{"formula": "TiCrO4(100) surface", "sg": "Cmmm", "case": "6.4 Å film", "xc": "DFT (PBEsol)", "vacuum work function [eV]": 6.12}